DFT results

## OH-terminated α-cristobalite SiO2(101) with 4.9 single Si-OH groups per nm², band of the Si-O stretch of O bonded to Hf and Si (mixed with the Hf-O stretch of O bonded to Hf and Si; one mode per cell) at the reacting site before the step O-HfCl3* + H2 → O-HfHCl2* + HCl (earlier: HfCl4 binds at O-H and loses Cl as HCl), 1.6 nm² cell
rev-vdW-DF2 results
remark: such values missed their lab check in r2SCAN+rVV10
vibrational frequency in the harmonic approximation: 997 cm-1

## gallium phosphide (GaP), Y dopant on a Ga site (YGa), charge 0, atom: P with 3 Ga at 2.34 Å and 1 Y at 2.63 Å, 2.6 Å from the defect
r2SCAN ΔSCF results
remark: such values missed their lab check, which had only other elements; one k-point can split like atoms by about 0.3 eV
P 2p BE shift vs. pristine crystal: -0.51 eV
initial-state P 2p binding-energy shift with respect to the pristine crystal: -0.62 eV
final-state term of the P 2p CLS (referenced to the defect-free bulk): 0.11 eV